Calculated properties

With GGA-PBEsol, we obtain for monoclinic Si₆ON₇ [Pm] (middle dopant pair) a lattice parameter along the a axis of 7.903 Å, a length of lattice vector b of 5.771 Å, a cell parameter along the c axis of 7.552 Å and a shortest O–O distance of 3.595 Å. Calculations on a (100)-oriented tetragonal Zn₂CdS₂Se surface [I4̄m2] (9.9-Å-thick slab) with GGA-PBEsol yield a surface formation energy of 0.45 J m⁻². With GGA-PBE, we obtain for a neutral Mg-on-Zn antisite in Mg3ZnO4 [R-3m] (32-atom cell, from the pure elements) (remark: doubtful: it includes the strain energy of another functional's geometry) a defect formation energy of -2.88 eV. With r2SCAN meta-GGA, we obtain for a neutral O vacancy (1-fold site) in Bi2GeO5 [Cmc21] (32-atom cell, from the pure elements) a defect formation energy of 3.13 eV.